Q: What does r2SCAN give for FeVTi4 (No. 12)?
A: The site-averaged V spin moment (incl. induced contributions) is 1.58 μ_B and the site-averaged Fe spin moment (incl. induced contributions) is 1.38 μ_B.

Task: estimate the r2SCAN result for AuSc4C2S (No. 187).
Answer: site-averaged Au spin moment (incl. induced contributions) 0.11 μ_B

Q: What does r2SCAN give for Mg15Sc2La2 (No. 166)?
A: The site-averaged Sc spin moment (incl. induced contributions) is 0.72 μ_B.

Q: What does r2SCAN give for CoScGe (No. 129) (remark: The state that began with all its spins parallel has lost its moments, and lies 23 meV per spin above this order in r2SCAN, which is far less than parallel spins do in the model. So its spins don't follow the model, and none of these values can be relied on)?
A: The site-averaged Co spin moment (incl. induced contributions) is 0.67 μ_B.

Q: What does r2SCAN give for B2 IrY (No. 221)?
A: The site-averaged Ir spin moment (incl. induced contributions) is 0.12 μ_B.

Q: What does r2SCAN give for FeV11 (No. 71)?
A: The site-averaged Fe spin moment (incl. induced contributions) is 1.4 μ_B.

Q: What does r2SCAN give for TiCrMn (Imma)?
A: The site-averaged Cr spin moment (incl. induced contributions) is 0.75 μ_B and the site-averaged Mn spin moment (incl. induced contributions) is 1.21 μ_B.

Task: estimate the r2SCAN result for millerite (NiS) (remark: The state that began with all its spins parallel has lost its moments, and lies 4.7 meV per spin above this order in r2SCAN, which is far less than parallel spins do in the model. So its spins don't follow the model, and none of these values can be relied on).
Answer: site-averaged Ni spin moment (incl. induced contributions) 0.63 μ_B